Simulation summary

EuNaPO4 [Cmcm, #63]; HSE06 hybrid DFT; computed direct gap Eg^dir: 2.38 eV
RbKCo2Se4 [C2]; r²SCAN+rVV10; plasma energy: 1.33 eV; √⟨v_F²⟩: 2.41 ×10⁵ m/s; resistivity–mean free path product (ρλ): 69.8 ×10⁻¹⁶ Ω m²; lowest Drude plasma frequency: 0.22 eV; largest principal plasma frequency: 2.26 eV; figure of merit ρλ along the optimal transport axis: 24.6 ×10⁻¹⁶ Ω m²
Sn3AsSe2 [I4/mmm, #139]; r²SCAN+rVV10; shear modulus μ: 28.1 GPa; Young's modulus: 72.6 GPa; Poisson's ratio (μ): 0.29; density ρ: 6.36 g cm⁻³; bulk modulus (K): 57.2 GPa; elastic anisotropy index Aᵁ: 2.4
Bi4AuPd [I4/mcm, #140]; r²SCAN+rVV10; zz component of the Pd electric-field-gradient tensor in its principal axis system: -0.64 ×10²¹ V/m²; EFG asymmetry (Pd): 0.00; magnitude of e²qQ/h at the Pd site: 10.2 MHz; highest NQR transition frequency for Pd: 3.05 MHz; zz component of the Bi electric-field-gradient tensor in its principal axis system: 11.6 ×10²¹ V/m²; EFG asymmetry (Bi): 0.81
BiPdSb [F-43m, #216]; HSE06 hybrid DFT; computed E_gap: 0.0 eV
CoMgB4 [Pbam, #55]; r2SCAN meta-GGA; Re εr at 633 nm wavelength: 12; dielectric loss factor ε″ at 633 nm wavelength: 15
Zn2PtPd [P4/mmm, #123]; r2SCAN meta-GGA; mean Pd Bader volume: 16.1 Å³; mean Pt Bader volume: 18.8 Å³; mean Zn Bader volume: 10.6 Å³
Cs2K3NaBr6 [C2/m]; r²SCAN+rVV10; V/N: 38 Å^3/atom
Cu3GeSe4 [I-42m, #121]; r2SCAN meta-GGA; worst-axis resistivity scaling figure of merit ρ0 × λ: 23.7 ×10⁻¹⁶ Ω m²
NiIr2Pt [P4mm]; r2SCAN meta-GGA; nickel 3d occupation number per atom: 8.7; EF-referenced center of mass of the occupied Ni 3d partial DOS: -1.92 eV; iridium 5d occupation number per atom: 7.9; EF-referenced center of mass of the occupied Ir 5d partial DOS: -3.89 eV; platinum 5d occupation number per atom: 8.9; EF-referenced center of mass of the occupied Pt 5d partial DOS: -3.92 eV
CuSrTeO5 [C2/c, #15]; r2SCAN meta-GGA; formation energy: -1.6 eV atom⁻¹
Ca4GeS5 [I4, #79]; r2SCAN meta-GGA; slope of Eg versus pressure: -89.2 meV/GPa; computed slope of Eg versus the natural logarithm of volume: 5.11 eV; computed dE_g^dir/d ln V: 4.16 eV; bulk modulus (K): 57.3 GPa
Ca3Pt4Ge4 [Immm]; r2SCAN meta-GGA; shortest Pt–Ge bond length: 2.50 Å; shortest Ca–Ge bond length: 2.93 Å
PuRbF6 [R-3, #148]; r2SCAN meta-GGA; DOS effective mass md* of the conduction band: 37 m0; effective density of states in the conduction band at 300 K: 5.6e+21 cm^-3; energy separation to the next conduction band of the same spin: 0.63 eV; energy separation to the opposite-spin conduction band minimum: 0.33 eV; hole DOS effective mass: 33 m0; effective density of states in the valence band at 300 K: 4.8e+21 cm^-3
PtCu2Au8 [C2/m]; r2SCAN meta-GGA; DOS at EF: 0.30 per eV per atom
C14H15N5S [P-1]; r²SCAN+rVV10 shifted to the HSE06 gap; n(0): 2.01; high-frequency dielectric constant: 4.02; real part of the complex refractive index at 589 nm: 2.33; double refraction at long wavelengths: 0.832; optical anisotropy Δn (589 nm): 1.487; direct optical absorption onset E_onset at 1 μm⁻¹: 2.30 eV
PdNi2FeN [P4/mmm, #123]; r2SCAN meta-GGA; shear modulus μ: 81.3 GPa; Young's modulus: 216 GPa; Poisson's ratio (μ): 0.33; density ρ: 8.89 g cm⁻³; bulk modulus (K): 214 GPa; elastic anisotropy index Aᵁ: 0.35
AgBaAs [I4_1md, #109]; HSE06 hybrid DFT; computed direct gap Eg^dir: 0.62 eV; computed band gap including spin-orbit coupling: 0.54 eV; computed minimum direct band gap with spin-orbit coupling: 0.61 eV
AlGa4Cu3Ca2 [P-4m2, #115]; r2SCAN meta-GGA; ε″ (interband, 0.5 eV): 82; ε″ (interband, 0.75 eV): 45; ε″ (interband, 1 eV): 24; ε″ (interband, 1.25 eV): 16; ε″ (interband, 1.5 eV): 16; ε″ (interband, 2 eV): 13
FeGdON [Pca2_1, #29]; HSE06 hybrid DFT; computed direct gap Eg^dir: 2.75 eV
InTi2Zr [P4/mmm, #123]; r2SCAN meta-GGA; average QTAIM charge of Zr: 0.53 e; average QTAIM charge of Ti: 0.53 e; average QTAIM charge of In: -1.59 e
K3Co(NO2)6 [Fm-3]; r²SCAN + spin-orbit coupling; spin splitting of the valence band: 0.00 meV; linear spin-splitting coefficient for holes: 0.00 eV Å; SOC-induced conduction-band spin splitting: 0.00 meV; linear spin-splitting coefficient of the conduction band: 0.00 eV Å
Al2ZnI8 [C2/m, #12]; r²SCAN+rVV10; zinc 3d occupation number per atom: 10; occupied Zn 3d band centre relative to the VBM: -6.43 eV; aluminum 3p occupation number per atom: 1.8; iodine 5p occupation number per atom: 5.3; occupied I 5p band centre relative to the VBM: -1.55 eV
HfPu2NiS5 [Cmc2_1, #36]; r2SCAN meta-GGA; electronic density of states N(EF) with SO coupling: 0.22 per eV per atom
GeRuSe [Pmn2_1, #31]; r2SCAN meta-GGA; magnitude of e²qQ/h at the Ru site: 158 MHz; highest NQR transition frequency for Ru: 42.4 MHz; zz component of the Se electric-field-gradient tensor in its principal axis system: -12.2 ×10²¹ V/m²; EFG asymmetry (Se): 0.97
LiNaO2 [P6_3/mmc, #194]; r2SCAN meta-GGA; ratio of bulk modulus to shear modulus: 1.53; longitudinal sound velocity: 7.10 km s⁻¹; transverse speed of sound: 4.19 km s⁻¹; Debye velocity: 4.64 km s⁻¹; Debye temperature θD: 641 K; theoretical minimum κL: 1.9 W/(m·K)
AlGaAgZr [Pmmm, #47]; r2SCAN meta-GGA; average QTAIM charge of Zr: 1.27 e; average QTAIM charge of Ag: -0.90 e; average QTAIM charge of Ga: -0.63 e; average QTAIM charge of Al: 0.26 e
BiZrHfAs [P6_3mc, #186]; r2SCAN meta-GGA; mean Hf Bader volume: 15.4 Å³; mean Zr Bader volume: 15.7 Å³; mean Bi Bader volume: 33.7 Å³; mean As Bader volume: 26.3 Å³
CoMn5S8 [F-43m]; r2SCAN meta-GGA; shear modulus μ: 19.9 GPa; Young's modulus: 54.6 GPa; Poisson's ratio (μ): 0.37; density ρ: 3.89 g cm⁻³; bulk modulus (K): 71.9 GPa; elastic anisotropy index Aᵁ: 5.8
Cu2PtMg3Y3 [P-62m, #189]; r2SCAN meta-GGA (remark: metallic, and in good metals electrons carry most of the heat); ratio of bulk modulus to shear modulus: 3.66; longitudinal sound velocity: 4.07 km s⁻¹; transverse speed of sound: 1.82 km s⁻¹; Debye velocity: 2.06 km s⁻¹; Debye temperature θD: 220 K; theoretical minimum κL: 0.56 W/(m·K)
CrK2CsO4 [I-42m, #121]; r²SCAN+U; V/N: 20 Å^3/atom
EuCe2Si2S8 [Cc, #9]; r2SCAN meta-GGA; magnetisation μ0M: 0.33 T